Calculated properties

Q: What does rev-vdW-DF2 give for R-type 2L-MoS2 in a sliding-induced stacking transition from AbA BcB to AbA CaC (strain: -4% biaxial, stacking order: bottom → top, anions: uppercase) (remark: not checked against measurements)?
A: The lattice constant (fixed at the monolayer value under this strain) is 3.037 Å, the change in the electrostatic potential discontinuity, top-side minus bottom-side vacuum is 93.8 mV, the half the magnitude of the change in 2D out-of-plane polarization on switching is 0.415 pC/m, the monolayer 2D elastic constant C11 is 184.8 N/m and the monolayer 2D elastic constant C12 is 40.1 N/m.

Q: What does optB86b-vdW give for a 5-layer stack of BN in Ab Bc Ab Ba Cb stacking (sites lettered from the bottom, anions in capitals) (remark: not checked against measurements)?
A: The lattice constant set equal to that of the freestanding monolayer is 2.510 Å, the interlayer binding energy Eb per interface is 25.48 meV/Å^2, the electrostatic potential difference (vacuum above minus vacuum below) is -147.5 mV and the P_2D (out of plane, positive upward) is -1.306 pC/m.

Q: What does rev-vdW-DF2 give for a 5-layer stack of WS2 in AbA BcB CbC BaB AcA stacking (site letters run upward through the stack, cations lowercase and anions uppercase) (remark: not checked against measurements)?
A: The lattice constant set equal to that of the freestanding monolayer is 3.170 Å, the interlayer binding energy Eb per interface is 22.63 meV/Å^2, the electrostatic potential difference (vacuum above minus vacuum below) is -183.4 mV and the P_2D (out of plane, positive upward) is -1.624 pC/m.

Q: What does rev-vdW-DF2 give for a 5-layer stack of WSe2 in AbA BcB AbA BcB CbC stacking (site letters run upward through the stack, cations lowercase and anions uppercase) (remark: not checked against measurements)?
A: The lattice constant set equal to that of the freestanding monolayer is 3.299 Å, the interlayer binding energy Eb per interface is 22.63 meV/Å^2, the electrostatic potential difference (vacuum above minus vacuum below) is -53.3 mV and the P_2D (out of plane, positive upward) is -0.472 pC/m.

Q: What does optB86b-vdW give for an antiparallel bilayer of WS2 on MoS2 sliding from AbA BaB to AbA CbC stacking (sites lettered from the bottom, anions in capitals, strained to a common lattice) (remark: not checked against measurements)?
A: The lattice const. is 3.165 Å, the change in the electrostatic potential discontinuity, top-side minus bottom-side vacuum is -0.9 mV and the half the magnitude of the change in 2D out-of-plane polarization on switching is 0.004 pC/m.

Q: What does r2SCAN+rVV10 give for a 3-layer MoSe2 nanosheet with AbA CaC AbA interlayer registry (site letters run upward through the stack, cations lowercase and anions uppercase)?
A: The lattice constant set equal to that of the freestanding monolayer is 3.302 Å, the electrostatic potential difference (vacuum above minus vacuum below) is 0.0 mV and the P_2D (out of plane, positive upward) is 0.000 pC/m.

Task: estimate the optB86b-vdW result for a 4-layer stack of H-MoTe2 in AbA BcB CbC AcA stacking (site letters run upward through the stack, cations lowercase and anions uppercase) (remark: not checked against measurements).
Answer: lattice constant set equal to that of the freestanding monolayer 3.518 Å, interlayer binding energy Eb per interface 25.31 meV/Å^2, electrostatic potential difference (vacuum above minus vacuum below) 0.0 mV and P_2D (out of plane, positive upward) 0.000 pC/m

Task: estimate the rev-vdW-DF2 result for a 5-layer stack of GaSe in AbbA BccB CaaC AbbA BccB stacking (site letters run upward through the stack, cations lowercase and anions uppercase) (remark: not checked against measurements).
Answer: lattice constant set equal to that of the freestanding monolayer 3.783 Å, interlayer binding energy Eb per interface 15.66 meV/Å^2, electrostatic potential difference (vacuum above minus vacuum below) -93.8 mV and P_2D (out of plane, positive upward) -0.831 pC/m